Simulation summary

PBEsol+D3(BJ) gives tetragonal CaB$_2$O$_4$ [No. 87] a hole mass (harmonic mean over directions) of 1.849 m_e.
N12 predicts that rhombohedral ordered CdHf$_{0.5}$Ti$_{0.5}$O$_3$ [No. 146] (+3% strain along the [0001] axis, no transverse cell relaxation) (remark: doubtful) has a hole mass (harmonic mean over directions) of 1.817 m_e.
TASK gives C28H30O2S2 [P-1] a hole mass (harmonic mean over directions) of 2.417 m_e.
r2SCAN predicts that tetragonal MgNa$_2$SiSe$_4$ [No. 121] has a hole mass (harmonic mean over directions) of 1.128 m_e.